Calculated properties

Within ωB97M-V/SMD//B3LYP-D4, the aqueous oxidation of the Si-Ge bond of Si(GeH3)2(OH)-GeH3 (a cluster model of SiGe) by peracetic acid with HF (3 further explicit waters, etchant at 1 mol/L, its parts already together, multistep oxidation) (remark: this method missed its lab check) is found to have a ΔG(separated reactants → reactant complex) at 25 °C of 16.6 kJ/mol, a G(TS1) − G(separated reactants) for Si–O bond formation with H transfer at 25 °C of 76.1 kJ/mol, a Gibbs free energy change for forming the intermediate adduct from the separated reactants at 25 °C of 73.7 kJ/mol, a ΔG(TS2) vs. separated reactants, Ge–O bond forming, Si–Ge and O–O bonds breaking, 2 H transfers, T = 25 °C of 85.2 kJ/mol and a relative Gibbs energy of the post-reaction complex (25 °C, separated reactants as zero) of -434.2 kJ/mol. Within RPBE//rev-vdW-DF2, the elementary step CH3CH2CH2CH3* → CH3CH2CH2CH2* + H* on the Al/Cu-terminated η2-CuAl(001) surface, with cell axes ordered b < c < a is found to have a transition-state energy referenced to the vapour-phase reactant of 1.79 eV. Within r²SCAN, a Ga atom (bonded to 5 O; 2.34 Å from the defect) at interstitial H (charge -1; as H on metal; nearest metals Ga at 1.5 Å, In at 2.3 Å, Ga at 2.3 Å, Ga at 3.5 Å and Ga at 3.5 Å) in a-In-Ga-O (cation ratio In:Ga = 1:5) (remark: such values missed their lab check; a learned potential made the glass; usually not the lowest form at this charge; includes a lasting rearrangement of the glass) is found to have a nuclear quadrupole coupling constant C_Q of ⁷¹Ga of 14.6 MHz and a η (EFG) of 0.80. interstitial In near the interface of amorphous HfO2 on amorphous In3GaZn2O8 (0.5 Å into the amorphous HfO2 from interface 1, bonded to 5 O at charge +3, bonded to 5 O + 1 Zn at charge +1) was studied in r²SCAN (remark: one site in one model; one charge is only metastable; includes a wider rearrangement of the stack; the defect moves or rebonds away from this site; the same calculation in HSE06 missed its lab check), where its Et − Ev (+3/+2), a-In3GaZn2O8 equals 2.24 eV. Within r2SCAN on r2SCAN+rVV10 geometries, a Cl atom (bonded to Mo; accepting an H bond from O; one of 2 alike) of intact adsorbed MoCl5 on α-cristobalite SiO2(101) with OSiMe3 and OH coverages of 2.4 and 2.4 nm⁻² (θ = 0.61 nm⁻²) (remark: one of several forms of this termination) is found to have a Bader effective charge of chlorine in the ground state of -0.51 e, a Cl Bader charge (core-hole state, incl. hole charge) of 0.06 e and a Bader electrons gained by the adsorbate upon core-hole creation (overestimates the charge transfer) of 0.17. Within HSE06 on r2SCAN geometries, a Ga atom (bonded to 4 O; 3.87 Å from the defect) at interstitial H (charge -1; as H on metal; nearest metals Ga at 1.6 Å, Zn at 2.1 Å, In at 2.8 Å, Zn at 3.0 Å and Zn at 3.2 Å) in a-InGaZnO (In:Ga:Zn = 1:2:1) (remark: such values missed their lab check; a learned potential made the glass; usually not the lowest form at this charge) is found to have a nuclear quadrupole coupling constant C_Q of ⁷¹Ga of 20.9 MHz. Within r²SCAN, an O atom (bonded to 3 In and 1 Ga; 3.55 Å from the defect) at interstitial H (charge +1; as a hydroxyl; nearest metals In at 2.5 Å, Zn at 2.6 Å, In at 2.6 Å, Zn at 2.7 Å and Zn at 2.8 Å) in a-InGaZnO (In:Ga:Zn = 2:1:3) (remark: not checked against measurements; a learned potential made the glass; without the cell's charged background, about 0.2 eV higher per unit of positive charge; with the core hole its sign may differ) is found to have a ΔEB(O 1s, initial state) with respect to the pristine-film O average of -0.14 eV and an initial-state O 1s core-level binding energy shift relative to the same atom in the defect-free structure of 0.07 eV. Within r²SCAN, an O atom (bonded to 1 In and 3 Zn; to 4 Zn without the defect; 3.56 Å from the defect) at interstitial H (charge -1; as a hydroxyl; nearest metals Zn at 2.3 Å, Zn at 2.3 Å, Zn at 2.5 Å, Zn at 2.5 Å and In at 2.6 Å) in a-In-Zn-O (cation ratio In:Zn = 1:5) (remark: such values missed their lab check; a learned potential made the glass; it may ionize in a larger cell; metals trap two of the electrons, and in HSE06 such forms are almost never as stable as charge +1) is found to have an electric quadrupole coupling constant C_Q of the O-17 nucleus of 3.17 MHz and a η (EFG) of 0.29. an extra C atom in amorphous Ti42C17N41 (in one cell, at the highest saddle of the easiest endless path, with nearby atoms N 2.03, Ti 2.05, Ti 2.08, Ti 2.10, Ti 2.21, N 2.27, Ti 2.30 Å away, without zero-point energy) was studied in r²SCAN (remark: not checked against measurements; an unconverged hop may be higher; exchange with the host's own atoms wasn't searched, and may be easier; for H in metallic glasses such barriers are mostly above the measured ones; a learned potential made the glass), where its apparent activation energy of permeation per atom, diamond reference equals 3.27 eV. Within rev-vdW-DF2//r2SCAN+rVV10, the etch step (*Si)2(*SiF)GeF + HF(g) → (*Si)2GeF2 + *SiHF (HF breaking the Ge-Si dimer bond; Ge in place of the reacting Si atom) on dimer-reconstructed Si(100)-(2×1) surface with each dimer atom capped by one F (simulation cell with a 1.18 nm² cross-section parallel to the surface) (remark: not checked against measurements) is found to have a ΔE_ads before reaction (negative if bound) of -0.50 eV. the second transition state in the aqueous cleavage of the Si-N bond of Si(OSiH3)3-NHSiH3 (a cluster model of silicon oxynitride) by HF2⁻ with NH4⁺ (3 further explicit waters, etchant at 1 mol/L, its parts already together, associative path; at this point: H transfer) was studied in ωB97M-V/SMD//B3LYP-D4, where its Wiberg bond order between the central Si and the leaving N equals 0.63, its IAO net charge q(Si) of the central atom equals 1.86 e and its IAO-derived partial atomic charge on the N being displaced equals -1.06 e. Within B2GP-PLYP-D3(BJ)//ωB97X-D3(BJ), the gas-phase dissociation ScCl2(NiPr2) → ScCl2 + NiPr2 (remark: not checked against measurements) is found to have a BDE(0 K) of 4.28 eV.